Simulation summary

compound & symmetry & case & theory & remark & result \\
\hline
K4HgP2 (potassium mercury phosphide) & R-3m & - & PBE & doubtful & directionally averaged hole effective mass (harmonic mean) 2.252 m_0 \\
K2NbSbO6 & Fm-3m & - & AM05 & doubtful & directionally averaged hole effective mass (harmonic mean) 1.415 m_0 \\
Mo2 S1 Se3 & P3m1 & shear strain of +1.5% between the [1-100] and [11-20] directions & GFN1-xTB (tight binding) & - & directionally averaged hole effective mass (harmonic mean) 1.255 m_0; strain energy per atom 0.680 meV per atom; σ_shear 0.738 GPa \\
Au2BiS3 & P21/c & - & PBEsol & - & directionally averaged hole effective mass (harmonic mean) 0.753 m_0 \\
Cs2PdF6 (cesium palladium fluoride) & Fm-3m & uniaxial strain ε = +2% along [111] & r2SCAN & doubtful & directionally averaged hole effective mass (harmonic mean) 5.707 m_0; strain energy per atom 0.220 meV per atom \\
MgZnIn4O8 & F-43m & -3% biaxial strain in the (001) plane, other dimensions held & PBE & doubtful & directionally averaged hole effective mass (harmonic mean) 2.566 m_0 \\
Li2TaNbO6 (lithium tantalum niobium oxide) & C2 & (100) in-plane biaxial strain of -1% & LDA & doubtful & directionally averaged hole effective mass (harmonic mean) 1.396 m_0 \\
Ge1 Si7 & P-4m2 & (001) in-plane biaxial strain of -3%, no out-of-plane cell relaxation & PBE & doubtful: the gap is so narrow that the bands may be inverted & directionally averaged hole effective mass (harmonic mean) 0.206 m_0 \\
Mo2S3Se & P3m1 & +2.4% shear strain between [11-20] and [0001] & LDA & - & directionally averaged hole effective mass (harmonic mean) 0.795 m_0; strain energy per atom 0.646 meV per atom; σ_shear 0.483 GPa \\
Hf1 O8 Si2 Sn1 & Imm2 & - & BLYP & - & directionally averaged hole effective mass (harmonic mean) 1.647 m_0 \\
LaYO3 & P3m1 & +2.4% biaxial strain in the (0001) plane, other dimensions held & TPSS & doubtful & directionally averaged hole effective mass (harmonic mean) 1.240 m_0 \\
sodalite-type Cd4Al6O12S & - & - & AM05 & doubtful & directionally averaged hole effective mass (harmonic mean) 5.334 m_0 \\
zinc silicon nitride & P21/c & (001) in-plane biaxial strain of -1% & PBE & doubtful & directionally averaged hole effective mass (harmonic mean) 1.144 m_0 \\
InGaO3 (indium gallium oxide) & R-3 & (0001) in-plane biaxial strain of -1.2% & PBEsol & - & directionally averaged hole effective mass (harmonic mean) 1.508 m_0; strain energy per atom 4.083 meV per atom; mean in-plane stress σ∥ (positive = tensile) -4.647 GPa \\
Ag1 Bi2 Br1 S3 & P21/m & uniaxial strain ε = +2.4% along [100] & MS2 & doubtful & directionally averaged hole effective mass (harmonic mean) 0.574 m_0 \\
Ba2OBr2 & Cmmm & - & r2SCAN & doubtful & directionally averaged hole effective mass (harmonic mean) 2.181 m_0 \\
Bi2S3 & - & sheet & LDA & - & directionally averaged hole effective mass (harmonic mean) 0.834 m_0 \\
ScPb2SbO6 & P4/mmm & - & r2SCAN & - & directionally averaged hole effective mass (harmonic mean) 0.645 m_0 \\
ScAlN2 (scandium aluminum nitride) & Pna21 & (100) in-plane biaxial strain of -1.5% & PBEsol & doubtful & directionally averaged hole effective mass (harmonic mean) 0.707 m_0 \\
TaNbS5 & Pmm2 & - & PBEsol & - & directionally averaged hole effective mass (harmonic mean) 1.519 m_0 \\
BaLi2Se2 (barium lithium selenide) & I4/mmm & - & WC & - & directionally averaged hole effective mass (harmonic mean) 0.532 m_0; modulus of rigidity (Hill average) 25.58 GPa; VRH Young's modulus 63.82 GPa; elastic modulus C11 91.56 GPa; elastic modulus C12 11.71 GPa \\
Sc2InN3 (scandium indium nitride) & P-3m1 & - & r2SCAN & - & directionally averaged hole effective mass (harmonic mean) 0.423 m_0 \\
Ge1 O4 Si1 & P21 & (100) in-plane biaxial strain of -1.2% & PBE & doubtful & directionally averaged hole effective mass (harmonic mean) 2.769 m_0 \\
Al3 As4 Ga2 P1 & R3m & - & PBEsol & - & directionally averaged hole effective mass (harmonic mean) 0.185 m_0 \\
Mo3WS8 & Pmm2 & - & vdW-DF-C09 & - & directionally averaged hole effective mass (harmonic mean) 0.688 m_0; modulus of rigidity (Hill average) 49.61 GPa; VRH Young's modulus 119.0 GPa; isotropic Poisson ratio (VRH) 0.199 \\
InAlN2 (indium aluminum nitride) & P3m1 & uniaxial strain ε = +2.25% along [1-100] & PBEsol & - & directionally averaged hole effective mass (harmonic mean) 0.390 m_0; strain energy per atom 4.015 meV per atom; uniaxial normal stress (compression negative) 4.639 GPa \\
Sn2BiNbO6 (tin bismuth niobium oxide) & Pmm2 & - & PBE & doubtful & directionally averaged hole effective mass (harmonic mean) 2.301 m_0 \\
WMo3Te8 (tungsten molybdenum telluride) & Pmm2 & - & GLLB-SC & doubtful & directionally averaged hole effective mass (harmonic mean) 0.629 m_0 \\
NaLiNb2O6 & R3 & -2% biaxial strain in the (0001) plane & r2SCAN & - & directionally averaged hole effective mass (harmonic mean) 2.318 m_0 \\
Ta2O5 & Cmmm & +4.5% biaxial strain in the (001) plane & RPBE & - & directionally averaged hole effective mass (harmonic mean) 2.308 m_0 \\
SnSi4C5 & R3m & +1.6% uniaxial strain along [0001] & PBEsol & - & directionally averaged hole effective mass (harmonic mean) 0.567 m_0 \\
GaAl2AsSb2 & Imm2 & - & PBEsol+D3(BJ) & - & directionally averaged hole effective mass (harmonic mean) 0.126 m_0 \\